At the hybrid DFT (HSE06) level, ordered Al<sub>0.625</sub>Ga<sub>0.375</sub>N in C222 (ε_[100] = +1.5%, uniaxial) shows a calculated lowest direct bandgap of 3.825 eV, a directionally averaged hole effective mass (harmonic mean) of 0.733 m_e, a strain-induced change in total energy of 2.803 meV/atom and a uniaxial stress σ (positive in tension) of 7.121 GPa.

According to DSH+SOC, antifluorite rubidium oxide in Fm-3m (under an applied pressure of 0.5 GPa) has a calculated lowest direct bandgap of 5.089 eV.